First-principles data

r2SCAN+rVV10 gives a pseudomorphic Ru overlayer on Ni(100) (1-monolayer film) a work function of 5.35 eV, a shortest distance from the first layer to substrate Ni of 2.57 Å, a Bader charge per atom of the first layer of -0.05 e, a magnitude of the top layer's Hirshfeld spin moment per atom of 0.06 μB and a top layer's d-band centre relative to the Fermi level of -1.87 eV.

rev-vdW-DF2 gives surface-bound PF3 on the (111) facet of platinum (periodic surface cell of 1.29 square nanometres) a work function (0.8 per nm²) of 5.74 eV, a mean Bader charge per adsorbate (0.8 per nm²) of 0.28 e, a work function (1.6 per nm²) of 5.59 eV, a mean Bader charge per adsorbate (1.6 per nm²) of 0.27 e, a work function (2.3 per nm²) of 5.47 eV and a mean Bader charge per adsorbate (2.3 per nm²) of 0.26 e.

rev-vdW-DF2 predicts that NH-covered Al-terminated NiAl(100) (periodic surface cell of 1.0 square nanometres) has a work function (1.0 per nm²) of 3.90 eV and a mean Bader charge per adsorbate (1.0 per nm²) of -1.62 e.

rev-vdW-DF2 predicts that layer of Cl adatoms on the (111) surface of Al3Sc with mixed Al-Sc termination (periodic surface cell of 1.16 square nanometres) (remark: the surface itself rearranges) has a work function (11.2 per nm²) of 5.17 eV and a mean Bader charge per adsorbate (11.2 per nm²) of -0.79 e.